DFT results

Q: What does a learned potential, Reuss's bound at 300 K, on a structure that the potential relaxed and DFT didn't give for Pd6Ca5Ge6 (Im-3m, #229)?
A: The bulk modulus in the Reuss approximation at 300 K computed with a machine-learned force field is 78 GPa.

Task: estimate the a learned potential, Reuss's bound at 300 K, on a structure that the potential relaxed and DFT didn't result for Pd2LuLi (Fm-3m, #225).
Answer: bulk modulus in the Reuss approximation at 300 K computed with a machine-learned force field 88.2 GPa

Q: What does a learned potential, Reuss's bound at 300 K, on a structure that the potential relaxed and DFT didn't give for Cu3Nd4Sb4As4 (P-42m, #111)?
A: The bulk modulus in the Reuss approximation at 300 K computed with a machine-learned force field is 77.3 GPa.

Q: What does PET-OMAD, Reuss's bound at 300 K, on a structure that the potential relaxed and DFT didn't give for AlY (Pm-3m, #221)?
A: The bulk modulus in the Reuss approximation at 300 K computed with a machine-learned force field is 58 GPa.

Q: What does a learned potential, Reuss's bound at 300 K, on a structure that the potential relaxed and DFT didn't give for Yb2InGe2 (P4/mbm)?
A: The bulk modulus in the Reuss approximation at 300 K computed with a machine-learned force field is 46.4 GPa.

Q: What does a learned potential, Reuss's bound at 300 K, on a structure that the potential relaxed and DFT didn't give for InRh4Tb3 (P4/mmm, #123)?
A: The bulk modulus in the Reuss approximation at 300 K computed with a machine-learned force field is 119.3 GPa.

Task: estimate the a learned potential, Reuss's bound at 300 K, on a structure that the potential relaxed and DFT didn't result for MnLuC2 (P63/mmc, #194).
Answer: bulk modulus in the Reuss approximation at 300 K computed with a machine-learned force field 151.3 GPa

Q: What does a learned potential, Reuss's bound at 300 K, on a structure that the potential relaxed and DFT didn't give for Zn3Cd12Hg2La2 (R-3m, #166)?
A: The bulk modulus in the Reuss approximation at 300 K computed with a machine-learned force field is 65.8 GPa.

Task: estimate the a learned potential, Reuss's bound at 300 K, on a structure that the potential relaxed and DFT didn't result for Cd7NiLu (Cmcm, #63).
Answer: bulk modulus in the Reuss approximation at 300 K computed with a machine-learned force field 68 GPa

Q: What does PET-OMAD, Reuss's bound at 300 K (on a structure that the potential relaxed and DFT didn't) give for CuRbO (Cmcm, #63)?
A: The bulk modulus in the Reuss approximation at 300 K computed with a machine-learned force field is 21 GPa.

Q: What does a learned potential, Reuss's bound at 300 K, on a structure that the potential relaxed and DFT didn't give for Ir3Ta2Zr3S (P63/mcm, #193)?
A: The bulk modulus in the Reuss approximation at 300 K computed with a machine-learned force field is 204.9 GPa.

Q: What does a learned potential, Reuss's bound at 300 K, on a structure that the potential relaxed and DFT didn't give for Ga2NiLi (Fm-3m, #225)?
A: The bulk modulus in the Reuss approximation at 300 K computed with a machine-learned force field is 88.1 GPa.

Task: estimate the a learned potential, Reuss's bound at 300 K, on a structure that the potential relaxed and DFT didn't result for CoNbB2 (Pnma, #62).
Answer: bulk modulus in the Reuss approximation at 300 K computed with a machine-learned force field 275.1 GPa

Q: What does a learned potential, Reuss's bound at 300 K, on a structure that the potential relaxed and DFT didn't give for MnNi2LiO4 (Cmmm, #65)?
A: The bulk modulus in the Reuss approximation at 300 K computed with a machine-learned force field is 159.6 GPa.

Q: What does a learned potential, Reuss's bound at 300 K, on a structure that the potential relaxed and DFT didn't give for CoCuDySmO6 (R3, #146)?
A: The bulk modulus in the Reuss approximation at 300 K computed with a machine-learned force field is 154.7 GPa.

Task: estimate the PET-OMAD, Reuss's bound at 300 K, on a structure that the potential relaxed and DFT didn't result for AlHf3N (Cmcm, #63).
Answer: bulk modulus in the Reuss approximation at 300 K computed with a machine-learned force field 133 GPa
When AlHf3N (phase not stated) is measured, the bulk modulus is 149 GPa (ceramic).

Q: What does a learned potential, Reuss's bound at 300 K, on a structure that the potential relaxed and DFT didn't give for BiLi3Te3 (R-3, #148)?
A: The bulk modulus in the Reuss approximation at 300 K computed with a machine-learned force field is 25.4 GPa.

Task: estimate the PET-OMAD, Reuss's bound at 300 K (on a structure that the potential relaxed and DFT didn't) result for Y3TaC2H4 (P-3m1, #164).
Answer: bulk modulus in the Reuss approximation at 300 K computed with a machine-learned force field 117 GPa

Task: estimate the PET-OMat, Reuss's bound at 300 K, on a structure that the potential relaxed and DFT didn't result for LiCoF4 (Cmmm).
Answer: bulk modulus in the Reuss approximation at 300 K computed with a machine-learned force field 38.2 GPa

Q: What does PET-OMat, Reuss's bound at 300 K (on a structure that the potential relaxed and DFT didn't) give for YRuSi3 (I4mm)?
A: The bulk modulus in the Reuss approximation at 300 K computed with a machine-learned force field is 115 GPa.

Task: estimate the PET-OMAD, Reuss's bound at 300 K (on a structure that the potential relaxed and DFT didn't) result for AlOsSc2 (Fm-3m, #225).
Answer: bulk modulus in the Reuss approximation at 300 K computed with a machine-learned force field 122 GPa

Q: What does a learned potential, Reuss's bound at 300 K, on a structure that the potential relaxed and DFT didn't give for TbNi2Sn (P63/mmc)?
A: The bulk modulus in the Reuss approximation at 300 K computed with a machine-learned force field is 99.9 GPa.

Q: What does a learned potential, Reuss's bound at 300 K, on a structure that the potential relaxed and DFT didn't give for Pd3La2Ge5 (Ibam, #72)?
A: The bulk modulus in the Reuss approximation at 300 K computed with a machine-learned force field is 109.3 GPa.

Q: What does PET-OMat, Reuss's bound at 300 K (on a structure that the potential relaxed and DFT didn't) give for Zn4Ag2PdCa2 (C2/m, #12)?
A: The bulk modulus in the Reuss approximation at 300 K computed with a machine-learned force field is 54 GPa.